Computed values

Within r²SCAN, a random substitutional alloy of ZrSiSSe (Se fraction 0.25) in P4/nmm is found to have a volume per atom of 17.5 A^3/atom.
A random alloy of Cr0.5Mn0.5As in P63/mmc was studied in r²SCAN, where its volume per atom equals 17.3 A^3/atom.